DFT results

Task: estimate the PBEsol result for Nb$_7$Ir$_6$ intermetallic (R$\bar{3}$m) (remark: without LO-TO splitting).
Answer: top zone-centre optical mode 290 cm-1

Task: estimate the PBEsol result for Co$_2$AuSn$_4$ intermetallic (R$\bar{3}$m) (remark: without LO-TO splitting).
Answer: top zone-centre optical mode 209 cm-1

Q: What does PBEsol give for strontium platinum oxide (SrPtO$_3$) (R$\bar{3}$) (remark: without LO-TO splitting)?
A: The top zone-centre optical mode is 658 cm-1.

Q: What does PBEsol give for Ba$_2$IrPdIn$_4$ intermetallic (Amm2) (remark: without LO-TO splitting)?
A: The top zone-centre optical mode is 150 cm-1.

Q: What does PET-OMat-S (machine-learned potential) give for Ru$_4$FeIr$_4$ intermetallic (I4/mmm) (remark: without LO-TO splitting)?
A: The top zone-centre optical mode is 227 cm-1.

Task: estimate the PET-OMAD-S (machine-learned potential) result for potassium calcium arsenide (KCaAs) (P4/nmm) (remark: without LO-TO splitting).
Answer: top zone-centre optical mode 227 cm-1

Task: estimate the MACE-MPA-0 (machine-learned potential) result for NiAg$_2$Cu$_4$ intermetallic (I4mm) (remark: without LO-TO splitting).
Answer: top zone-centre optical mode 224 cm-1

Task: estimate the PBEsol result for inverse Heusler Mn2FeAl (F-43m) (remark: doubtful; without LO-TO splitting).
Answer: top zone-centre optical mode 383 cm-1